Relaxed structures from a DFT study of Ga on Ti's site next to Ga on Ti's site in TiO2 (P42/mnm)

They can include metastable forms, forms that only their symmetry keeps from distorting, and reference structures, such as a clean host or a free molecule. Many lattices were held, and may come from another functional. Learned potentials proposed many of the starting structures, and made any amorphous part.

A supercell with the defect (2 Ga, 96 O and 46 Ti atoms, charge -1, net moment 1 μB), relaxed in HSE06:
144
Lattice="0 9.1924 8.8595 9.1924 0 -8.8595 0 9.1924 -8.8595" pbc="T T T"
O 7.775 7.792 -14.777
O 8.302 5.492 -13.286
O 5.49 8.304 -13.292
O 8.3 10.088 -13.268
Ti 7.012 11.4 -13.311
Ti 9.164 4.602 -11.814
O 7.788 7.789 -11.806
Ti 4.594 9.224 -11.809
O 6.001 10.593 -11.81
O 7.791 12.385 -11.811
Ti 9.162 13.792 -11.812
O 8.293 5.487 -10.333
Ti 6.878 6.893 -10.342
O 5.488 8.298 -10.338
O 3.7 10.082 -10.338
O 8.299 10.085 -10.329
Ti 6.877 11.483 -10.334
O 5.499 12.886 -10.334
O 8.303 14.687 -10.338
O 5.992 6.01 -8.858
O 3.19 7.791 -8.868
O 7.784 7.787 -8.857
Ti 4.572 9.158 -8.86
O 6.002 10.597 -8.86
O 7.789 12.385 -8.86
Ti 9.188 13.765 -8.862
O 7.792 3.184 -8.846
O 8.278 0.914 -7.382
Ti 6.756 2.449 -7.384
O 5.463 3.73 -7.382
O 3.691 5.5 -7.382
O 8.291 5.49 -7.382
Ti 6.906 6.901 -7.392
Ti 2.2 6.966 -7.382
O 0.909 8.281 -7.382
O 5.486 8.299 -7.383
O 3.704 10.082 -7.382
O 8.295 10.088 -7.382
Ti 2.289 11.461 -7.392
Ti 6.871 11.483 -7.381
O 5.491 12.892 -7.383
O 8.301 14.679 -7.382
Ti 6.933 16.092 -7.376
O 6.008 1.4 -5.92
O 3.183 3.199 -5.907
O 7.791 3.184 -5.92
Ti 4.53 4.679 -5.884
O 1.399 6.001 -5.896
O 5.991 6.009 -5.905
O 3.191 7.791 -5.896
O 7.787 7.79 -5.909
Ga 0.05 9.137 -5.868
Ti 4.583 9.175 -5.903
Ti 9.176 9.192 -5.906
O 1.396 10.607 -5.918
O 6.001 10.597 -5.906
O 3.195 12.384 -5.9
O 7.789 12.383 -5.903
Ti 4.554 13.764 -5.912
O 6.005 15.192 -5.9
Ti 6.868 16.084 -4.459
O 3.706 0.9 -4.432
Ti 2.297 2.309 -4.423
O 0.894 3.704 -4.427
O 5.478 3.715 -4.436
O 3.703 5.489 -4.415
O 8.295 5.489 -4.432
Ti 2.267 6.939 -4.413
Ti 6.875 6.891 -4.419
O 0.919 8.272 -4.378
O 5.489 8.3 -4.428
O 3.698 10.08 -4.428
O 8.3 10.085 -4.435
Ti 2.249 11.473 -4.436
Ti 6.898 11.505 -4.434
O 0.887 12.892 -4.434
O 5.497 12.885 -4.431
O 3.704 14.682 -4.447
Ti 2.381 16.035 -4.416
Ti 4.668 4.525 -3
O 7.786 7.787 -2.955
Ti 4.601 9.23 -2.954
O 5.999 10.593 -2.953
O 3.19 12.381 -2.956
O 7.792 12.384 -2.955
O 1.412 15.182 -2.969
O 6.001 15.192 -2.957
O 3.202 16.973 -2.969
O 3.192 3.191 -2.948
O 1.411 5.99 -2.936
O 6.003 6.002 -2.949
O 3.202 7.779 -2.937
Ti 0.004 9.13 -2.903
O 1.406 10.599 -2.95
Ti 4.662 13.712 -2.906
Ti 2.293 2.321 -1.45
O 0.889 3.702 -1.473
O 3.704 5.489 -1.458
Ti 2.365 6.824 -1.488
Ti 6.913 6.931 -1.471
O 0.889 8.303 -1.464
O 5.493 8.305 -1.472
O 3.704 10.09 -1.473
O 8.299 10.087 -1.496
Ti 6.997 11.384 -1.453
Ti 2.304 11.502 -1.49
O 0.891 12.894 -1.478
O 5.478 12.906 -1.469
O 3.701 14.681 -1.49
Ti 2.243 16.107 -1.487
O 0.918 17.464 -1.527
O 1.4 1.416 0.013
O 3.192 3.187 -0.006
Ti 0.015 4.605 0.003
Ti 4.62 4.634 0.007
O 1.402 5.998 0.007
O 6.002 5.996 -0.006
O 3.195 7.79 0.008
O 7.778 7.794 0.012
Ti 0.009 9.215 -0.001
Ti 4.598 9.176 0.003
O 1.402 10.597 0.003
O 6.009 10.593 0.014
O 3.183 12.393 0.001
Ti 4.518 13.859 -0.023
O 1.4 15.194 -0.009
Ga 0.055 18.334 -0.037
O 0.893 3.711 1.477
O 3.707 5.487 1.477
Ti 2.28 6.927 1.478
O 0.896 8.298 1.477
O 5.482 8.3 1.476
O 3.703 10.095 1.477
Ti 2.31 11.481 1.485
O 0.892 12.897 1.477
Ti 0.026 4.62 2.949
O 1.402 5.998 2.946
O 3.194 7.791 2.947
Ti 4.61 9.195 2.953
O 1.404 10.599 2.952
Ti 0.016 13.789 2.954
O 0.89 8.303 4.419
Ti 0.054 9.179 5.856
O 1.404 10.596 5.901
